{"compound": "LaAl₃O₆", "space_group": "C2/c", "method": "r2SCAN shifted to the HSE06 gap", "refractive index at long wavelengths": 1.72, "electronic permittivity": 2.95, "refractive index at 589 nm": 1.74, "birefringence at long wavelengths": 0.065, "birefringence at 589 nm": 0.066, "Abbe number": 53}
{"compound": "NH₄Co(HCO₂)Cl₂", "space_group": "C2/c", "method": "r2SCAN+U+rVV10 shifted to the HSE06 gap", "refractive index at long wavelengths": 1.68, "electronic permittivity": 2.82, "refractive index at 589 nm": 1.70, "birefringence at long wavelengths": 0.134, "birefringence at 589 nm": 0.142, "Abbe number": 44}